DFT results

According to r2SCAN, C15 LaRu2 (space group Fd-3m) (remark: With all its spins parallel, the crystal lies 0.56 meV per spin above this order in r2SCAN, which is far less than in the model. So its spins don't follow the model, and none of these values can be relied on) has a mean spins with what they induce (Ru) of 0.56 μB. According to r2SCAN, SrMnS2 (space group Cmcm) has a mean spins with what they induce (Mn) of 4.78 μB. At the r²SCAN+U+rVV10 level, CsRb2MnBr5 (space group I4/mcm) shows a mean spins with what they induce (Mn) of 5 μB. According to r2SCAN, K4OsO4 (space group C2/m) has a mean spins with what they induce (Os) of 2 μB. At the r²SCAN+U level, Ca2NiNb2O8 (space group C2/c) shows a mean spins with what they induce (Ni) of 2 μB. At the r2SCAN level, Ti4IrBi2 (space group I4/mcm) (remark: With all its spins parallel, the crystal lies 4.4 meV per spin above this order in r2SCAN, which is far less than in the model. So its spins don't follow the model, and none of these values can be relied on) shows a mean spins with what they induce (Ti) of 0.77 μB. According to r²SCAN+U, AlTi2VO6 (space group P1) has a mean spins with what they induce (V) of 3 μB. At the r2SCAN level, ZrCr2CP (space group Cmcm) shows a mean spins with what they induce (Cr) of 1.13 μB.